Calculated properties

1. NaLiVBiO$_6$ (R3): PET-MAD-S 1.6 (machine-learned potential) single-crystal elastic constant C44 22.17 GPa, max. Γ phonon freq. (computed cell) 759.2 cm^-1, enthalpy of mixing ΔH$_{mix}$ from the R3 end members Li$_2$VBiO$_6$ and Na$_2$VBiO$_6$ -2.253 meV atom⁻¹, Poisson's ratio from the Hill-averaged bulk and shear moduli 0.229, polycrystalline longitudinal sound velocity 4.310 km s⁻¹, v$_t$ (polycrystal) 2.555 km s⁻¹